Ru(0001), with a quarter layer of O in hcp hollows (2×2), surface Ru atom (bonded to O and 9 Ru, and to Cl of the adsorbate; 1.1 Å below the adsorbate-free surface's top heavy atom; one of 2 alike) beside intact adsorbed ZrCl4, coverage 0.99 per nm²
functional: r2SCAN ΔSCF on r2SCAN+rVV10 geometries
remark: its lab check passed, but had no case like this
core-level Ru 3d5/2 binding energy (from the Fermi level, calibrated to one measured line): 280.07 eV
core-level Ru 3d5/2 binding-energy shift (relative to the substrate's own line): 0.07 eV
initial-state part of the Ru 3d5/2 shift (relative to the substrate's own line): 0.17 eV
final-state (screening) part of the Ru 3d5/2 shift (relative to the substrate's own line): -0.10 eV